Computed values

[HSE06 hybrid DFT] α-aluminum(III) oxide (R-3c), N_O–Si_Al center, charge +1, spin 1/2, about C1 symmetry, nucleus: O with 4 Al at 1.85 to 2.02 Å, 2.69 Å from the atom with the most spin: isotropic hyperfine parameter a for ¹⁷O = -10.3 MHz, ¹⁷O anisotropic hfi parameter (A∥ − a)/2 = -5.68 MHz, electric quadrupole interaction constant eQV_zz/h of O-17 = 2.41 MHz, EFG asymmetry parameter η = 0.51, spin density integrated over the atom's Voronoi cell = 0.032 electrons, spin-up minus spin-down s occupation in the atom's PAW sphere = 0.001 electrons
[HSE06 hybrid DFT] monoclinic zirconium(IV) oxide (P21/c), Ge_Zr–Nb_Zr center, charge -2, spin 1/2, about C1 symmetry, nucleus: O with 1 Ge at 2.02 Å, 1 Zr at 2.05 Å and 1 Nb at 2.06 Å, 2.06 Å from the atom with the most spin: isotropic hyperfine parameter a for ¹⁷O = 3.68 MHz, ¹⁷O anisotropic hfi parameter (A∥ − a)/2 = -3.91 MHz, electric quadrupole interaction constant eQV_zz/h of O-17 = 2.36 MHz, EFG asymmetry parameter η = 0.29, spin density integrated over the atom's Voronoi cell = 0.035 electrons, site-projected net spin of p character (PAW sphere) = 0.006 electrons
[DD-PBE0 on HSE06 geometries] monoclinic hafnium(IV) oxide, Ti_Hf–Li_i center, charge -1, spin 1, about C1 symmetry, nucleus: O with 3 Hf at 2.09 to 2.21 Å and 1 Ti at 2.16 Å, 2.16 Å from the atom with the most spin: isotropic hyperfine parameter a for ¹⁷O = 1.06 MHz, ¹⁷O anisotropic hfi parameter (A∥ − a)/2 = -1.65 MHz, electric quadrupole interaction constant eQV_zz/h of O-17 = 0.38 MHz, spin density integrated over the atom's Voronoi cell = 0.054 electrons
[PBEsol on HSE06 geometries] HfZrO4 (Pc), Sr on Hf's site, polar orthorhombic phase, Hf and Zr in alternate (001) planes, charge -1, spin 1/2, about C1 symmetry, nucleus: O with 2 Hf at 2.04 to 2.14 Å and 1 Zr at 2.16 Å, 4.56 Å from the atom with the most spin (remark: this charge is never the stable one): isotropic hyperfine parameter a for ¹⁷O = -2.13 MHz, ¹⁷O anisotropic hfi parameter (A∥ − a)/2 = -5.29 MHz, electric quadrupole interaction constant eQV_zz/h of O-17 = 1.11 MHz, spin density integrated over the atom's Voronoi cell = 0.033 electrons
[DD-PBE0 on HSE06 geometries] zinc monoxide, Ag_Zn–Va_O center, charge 0, spin 1/2, about Cs symmetry, nucleus: O with 4 Zn at 1.94 to 1.99 Å, 3.5 Å from the atom with the most spin, mean of 2 alike (remark: this charge is never the stable one): isotropic hyperfine parameter a for ¹⁷O = -13.4 MHz, ¹⁷O anisotropic hfi parameter (A∥ − a)/2 = -4.56 MHz, electric quadrupole interaction constant eQV_zz/h of O-17 = -0.84 MHz, spin density integrated over the atom's Voronoi cell = 0.028 electrons
[PBEsol on HSE06 geometries] β-gallium sesquioxide (C2/m), Fe_Ga–Zn_Ga center, charge -1, spin 5/2, on the Ga site with 4 O at a mean 1.84 Å and the Ga site with 6 O at a mean 2.00 Å, about C1 symmetry, nucleus: O with 3 Ga at 1.85 to 2.09 Å and 1 Fe at 2.15 Å, 2.15 Å from the atom with the most spin: isotropic hyperfine parameter a for ¹⁷O = -10.0 MHz, ¹⁷O anisotropic hfi parameter (A∥ − a)/2 = -2.70 MHz, electric quadrupole interaction constant eQV_zz/h of O-17 = -2.64 MHz, spin density integrated over the atom's Voronoi cell = 0.081 electrons
[DD-PBE0 on HSE06 geometries] magnesium monoxide, Tc_Mg center, charge +3, spin 1, about D4h symmetry, nucleus: O with 1 Tc at 1.93 Å and 5 Mg at 2.18 to 2.36 Å, 1.93 Å from the atom with the most spin, mean of 4 alike: isotropic hyperfine parameter a for ¹⁷O = -1.77 MHz, ¹⁷O anisotropic hfi parameter (A∥ − a)/2 = -6.50 MHz, electric quadrupole interaction constant eQV_zz/h of O-17 = 2.59 MHz, spin density integrated over the atom's Voronoi cell = 0.050 electrons
[r2SCAN on HSE06 geometries] hafnium(IV) silicate (I41/amd), La_Hf–H_i center, charge +2, spin 1, about C1 symmetry, nucleus: O with 1 Si at 1.64 Å and 1 Hf at 2.07 Å, 6.67 Å from the atom with the most spin (remark: the defect's images may have set the spin's place; in a test radical the isotropic part was over 25% off the all-electron value): isotropic hyperfine parameter a for ¹⁷O = -42.7 MHz, ¹⁷O anisotropic hfi parameter (A∥ − a)/2 = -39.6 MHz